Computed values

## sinoite (disilicon dinitride oxide), B atom occupying a Si lattice site neighboring an O antisite on the N site, charge 0, C1 symmetry
RPBE at r2SCAN's lattice results
B-O bond distance at the defect site: 1.395 angstrom
average O–Si bond length over 2 bonds to the defect O: 1.658 angstrom

## heavily doped InSb (F-43m) with 3.12% substitution of In by Cd ([Cd] = 4.5×10²⁰ cm⁻³), periodic array of neutral dopants, at the undoped r2SCAN+rVV10 lattice, no spin-orbit coupling
r²SCAN results
remark: the same calculation in HSE06 missed its lab check
calculated shift in bandgap energy from the undoped to the doped crystal (host-like band edges): 0.005 eV

## Co at the Σ3(111)[1-10] coherent twin boundary in fcc Rh, 1.33 solute atoms per nm²
PBEsol results
remark: the same calculation in r2SCAN missed its lab check
ΔE_seg of the lowest-energy segregation site vs. the most stable bulk Rh site (negative = favourable): -0.07 eV

## β-gallia (space group C2/m, monoclinic), W atom occupying a Ga lattice site, octahedral Ga site, charge +2, 1 unpaired electron, no free-carrier scattering, 1e20 defects/cm³
HSE06 (partly with r2SCAN force constants) + T-matrix and Boltzmann transport results
remark: the same calculation in r2SCAN missed its lab check on dopants that give free carriers; leaves out scattering by the defect's spin or reorientation; the longest shear waves are probably too slow
mean phonon-defect scattering rate τ⁻¹ at 1 THz from the mass perturbation VM alone: 0.25 ns⁻¹

## transfer of the cyclopentadienyl ring from adsorbed CpAl(CH3CH(CH2)CH3)2 to the Al/Ir-terminated IrAl(110) surface to leave adsorbed Al(CH3CH(CH2)CH3)2
harmonic transition-state theory on rev-vdW-DF2 results
remark: this method missed its lab check on barriers; an adsorbate's ring lies on the surface, and has nearly left its metal
log10 of the rate constant of the forward reaction in s⁻¹ at 200 °C: 10.4
log10 of the rate constant of the forward reaction in s⁻¹ at 300 °C: 11.0
log10 of the rate constant of the forward reaction in s⁻¹ at 400 °C: 11.4

## non-crystalline ZrSiO4, reaction Zr-O + NH3 → Zr-NH2 + H-O of one molecule with one Zr-O bond, lowest found in a search over such bonds
r2SCAN on r2SCAN+rVV10 geometries results
remark: barely checked against measurements; a learned potential made the glass; probably about 0.2 eV too low, to judge by coupled cluster on molecules; the search is unsure in glasses with a metal; the attacked bond doesn't fully break
ΔE‡ (relative to the separated gas molecule and glass): 0.32 eV

## HfN (hafnium mononitride) (space group Fm-3m, cubic), vacancy-mediated migration of Ga, on Hf's site, paired with a vacancy of Hf, rich limits set by the pure elements or spontaneous vacancies, ignoring other compounds
optB86b-vdW on r2SCAN geometries results
remark: the same calculation in r2SCAN missed its lab check; diffusion in real samples may be far faster
activation energy of diffusion with equilibrium vacancies, Hf-rich: 4.94 eV
activation energy of diffusion with equilibrium vacancies, N-rich: 3.28 eV

## Ru (ruthenium metal) (space group P6_3/mmc, hexagonal), substitutional W impurity, 96-site supercell
r²SCAN results
intermediate principal value of the double-force tensor: 4.7 eV
maximum principal value of the elastic dipole Pij: 6.0 eV